| compound | space group | method | remark | result |
|---|---|---|---|---|
| Sr2AuP | R3m, no. 160 | BLYP | doubtful | hole mass (harmonic mean over directions) 1.681 m_e |
| Pt3S5O | R3, no. 146 | rVV10 | - | hole mass (harmonic mean over directions) 0.704 m_e; shear modulus (Hill average) 35.70 GPa; Young's modulus (Hill average) 88.04 GPa; highest zone-centre vibration of the computed cell 388.9 cm⁻¹; energy of mixing from PtO2 and PtS2 in the P-3m1 structure 27.77 meV/atom; Poisson's ratio (Hill average) 0.233 |
| chalcopyrite CdSiSb2 | - | TPSS | doubtful: the gap is so narrow that the bands may be inverted | hole mass (harmonic mean over directions) 0.047 m_e |
| In2AlP2N | Cm, no. 8 | HSE06 | doubtful | hole mass (harmonic mean over directions) 0.535 m_e |
| RbBiIn2I6 | R3, no. 146 | PBEsol | - | hole mass (harmonic mean over directions) 0.612 m_e; elastic constant C11 11.00 GPa; elastic constant C12 10.63 GPa; elastic constant C13 10.68 GPa; elastic constant C33 15.19 GPa |
| NaGeP | P3m1, no. 156 | vdW-DF3-opt1 | - | hole mass (harmonic mean over directions) 0.450 m_e |
| Cs3RbAu2AsP | Pm | r2SCAN+D3(BJ) | - | hole mass (harmonic mean over directions) 1.084 m_e |
| Li2SnPbSe3 | Cm | optB88-vdW | - | hole mass (harmonic mean over directions) 0.544 m_e; highest zone-centre vibration of the computed cell 372.4 cm⁻¹ |